compound & system & theory & remark & activation barrier relative to the adsorbed reactant [eV] \\
\hline
reaction Mo((CH3)3CN)2* → Mo((CH3)3CN)* + (CH3)3CN* on Mo/Si-terminated tetragonal MoSi2(110) & - & rev-vdW-DF2 & this method missed its lab check & 1.35 \\
decomposition of surface-bound MoOCl3 to surface-bound MoCl3 and O on Mo(110) already carrying 10.7 O adatoms per nm² & 1.12 nm² cell & RPBE//rev-vdW-DF2 & the layer rearranges into a higher form than its reference, and a lower one may exist; an adsorbed state may be short-lived; it may split as it lands; a ligand has nearly left the adsorbed molecule; the layer has a lower arrangement that the search missed; the barrier may be far too high, as the path may not begin at the reactant's lowest pose; only an estimate, as no saddle converged & 1.95 \\
SiH2OC(CH3)(CHC(CH3)(O))(ads) → SiHOC(CH3)(CHC(CH3)(O))(ads) + H(ads) on Ir(100) & - & r2SCAN+rVV10//rev-vdW-DF2 & the same calculation in rev-vdW-DF2 missed its lab check; the saddle is mainly another motion than the bond's breaking & 0.21 \\
CH3CC* → CH2CC* + H* on Co/Si-terminated CoSi2(110) & - & optB88-vdW//rev-vdW-DF2 & the same calculation in rev-vdW-DF2 missed its lab check & 1.32 \\